Task: estimate the RPBE result for SmLu2Pd2 (space group R-3, rhombohedral) (compare: mixture) (remark: 4f levels left out).
Answer: volume V from the Hammer–Hansen–Nørskov functional (RPBE) 24.85 Å^3/atom and RPBE formation energy -0.687 eV/atom

Q: What does r2SCAN+rVV10 give for Pb2PdBr6 (space group P2_1/c, monoclinic)?
A: The calculated energy gap is 1.35 eV.

Q: What does DFT (r2SCAN) give for ThRh2Ge2 (space group I4/mmm, tetragonal)?
A: The ΔHf is -0.92 eV/atom.

Task: estimate the r2SCAN+rVV10 result for K2PdAs2 (space group Cmcm, orthorhombic).
Answer: ΔHf -0.61 eV/atom